Crystal, Space group, Theory, Result
Cs2PaSe3, C2/m, HSE06, computed minimum direct energy gap 2.61 eV
Ba8P5At, I-4, HSE06, computed minimum direct energy gap 1.76 eV; computed SOC-corrected band gap 1.71 eV; computed min. direct gap (incl. SOC) 1.71 eV
RbAg(HF2)2, I222, HSE06, computed minimum direct energy gap 4.97 eV; computed SOC-corrected band gap 4.66 eV
Cs3PaSn2S6, C2/m, HSE06, computed minimum direct energy gap 2.17 eV; computed SOC-corrected band gap 1.96 eV; computed min. direct gap (incl. SOC) 2.09 eV
NaWCl6, C2/c, r2SCAN+U+rVV10, computed minimum direct energy gap 1.43 eV; computed SOC-corrected band gap 1.34 eV
Cd3Te2S, P3m1, HSE06, computed minimum direct energy gap 0.99 eV; computed SOC-corrected band gap 0.69 eV; computed min. direct gap (incl. SOC) 0.69 eV
Cs4P3, Cmcm, r2SCAN+rVV10, computed minimum direct energy gap 0.59 eV
PbTiO3, C2/c, HSE06, computed minimum direct energy gap 3.96 eV; computed SOC-corrected band gap 3.75 eV; computed min. direct gap (incl. SOC) 3.84 eV
C12H8CuN6O7, C2/c, HSE06, computed minimum direct energy gap 3.86 eV
RbLiCdS2, I-4m2, HSE06, computed minimum direct energy gap 3.06 eV; computed SOC-corrected band gap 3.06 eV
KSeF5, Pnma, r2SCAN, computed minimum direct energy gap 5.15 eV
Ca3SF3, R-3, HSE06, computed minimum direct energy gap 2.18 eV; computed SOC-corrected band gap 1.85 eV